DFT-r2SCAN predicts that monoclinic Pd8GaBi2 (space group C2/m, no. 12) has a permittivity at 633 nm (ε1) of -7.5 and a permittivity at 633 nm (ε2) of 19.
DFT-r2SCAN gives monoclinic Ru2Si (space group C2/m, no. 12) a permittivity at 633 nm (ε1) of 11 and a permittivity at 633 nm (ε2) of 31.
DFT-r2SCAN gives tetragonal BaCa2LaAu (space group P4/mmm, no. 123) a permittivity at 633 nm (ε1) of -6.6 and a permittivity at 633 nm (ε2) of 11.
r2SCAN+rVV10 predicts that rhombohedral Y8Pt3Te4S (space group R-3m, no. 166) has a permittivity at 633 nm (ε1) of 4.9 and a permittivity at 633 nm (ε2) of 3.5.
DFT-r2SCAN predicts that orthorhombic iron tetraboride (FeB4) (space group Immm, no. 71) has a permittivity at 633 nm (ε1) of 13 and a permittivity at 633 nm (ε2) of 9.9.
DFT-r2SCAN predicts that ThV2Si2C (space group P4/mmm) has a permittivity at 633 nm (ε1) of 4.1 and a permittivity at 633 nm (ε2) of 15.
DFT-r2SCAN predicts that CaZn11Si (space group C2/m) has a permittivity at 633 nm (ε1) of -21 and a permittivity at 633 nm (ε2) of 38.
DFT-r2SCAN gives tetragonal La2RuRh3Ge4 (space group P-4m2, no. 115) a permittivity at 633 nm (ε1) of 4.3 and a permittivity at 633 nm (ε2) of 15.
DFT-r2SCAN gives hexagonal YFe4B (space group P6/mmm, no. 191) a permittivity at 633 nm (ε1) of -3.1 and a permittivity at 633 nm (ε2) of 23.
DFT-r2SCAN gives hexagonal zirconium nitride (ZrN) (space group P6_3/mmc, no. 194) a permittivity at 633 nm (ε1) of 3.9 and a permittivity at 633 nm (ε2) of 5.0.
DFT-r2SCAN gives orthorhombic SrSi6 (space group Cmcm, no. 63) a permittivity at 633 nm (ε1) of 14 and a permittivity at 633 nm (ε2) of 10.
DFT-r2SCAN gives cubic Mg7Sb (space group Fm-3m, no. 225) a permittivity at 633 nm (ε1) of -17 and a permittivity at 633 nm (ε2) of 35.
DFT-r2SCAN predicts that tetragonal SrAu2Ga2 (space group I4/mmm, no. 139) has a permittivity at 633 nm (ε1) of -15 and a permittivity at 633 nm (ε2) of 16.
DFT-r2SCAN predicts that hexagonal BaZnPb (space group P6_3/mmc, no. 194) has a permittivity at 633 nm (ε1) of -3.5 and a permittivity at 633 nm (ε2) of 13.
DFT-r2SCAN gives tetragonal MgPtAuZn (space group I-4m2, no. 119) a permittivity at 633 nm (ε1) of -9.8 and a permittivity at 633 nm (ε2) of 11.
DFT-r2SCAN predicts that tetragonal Pd8As (space group I4/mmm, no. 139) has a permittivity at 633 nm (ε1) of -16 and a permittivity at 633 nm (ε2) of 21.
DFT-r2SCAN predicts that ScCu3Al2 (space group P63/mmc) has a permittivity at 633 nm (ε1) of -4.3 and a permittivity at 633 nm (ε2) of 22.
DFT-r2SCAN predicts that monoclinic ordered In0.2Ga0.4Al0.4 (space group C2/m, no. 12) has a permittivity at 633 nm (ε1) of -31 and a permittivity at 633 nm (ε2) of 53.
DFT-r2SCAN predicts that orthorhombic La3Ni2Cu9 (space group Immm, no. 71) has a permittivity at 633 nm (ε1) of -5.6 and a permittivity at 633 nm (ε2) of 17.
DFT-r2SCAN predicts that Au2Zn3 (space group Fdd2) has a permittivity at 633 nm (ε1) of -17 and a permittivity at 633 nm (ε2) of 28.
DFT-r2SCAN predicts that cubic Sr2AmVO6 (space group Fm-3m, no. 225) has a permittivity at 633 nm (ε1) of 1.6 and a permittivity at 633 nm (ε2) of 1.3.
DFT-r2SCAN gives cubic NiPdGaAl (space group F-43m, no. 216) a permittivity at 633 nm (ε1) of -0.98 and a permittivity at 633 nm (ε2) of 5.7.
DFT-r2SCAN predicts that orthorhombic Mg3In4 (space group Cmmm, no. 65) has a permittivity at 633 nm (ε1) of -31 and a permittivity at 633 nm (ε2) of 22.
DFT-r2SCAN predicts that orthorhombic Rh2Pd2Pt (space group Cmcm, no. 63) has a permittivity at 633 nm (ε1) of -29 and a permittivity at 633 nm (ε2) of 24.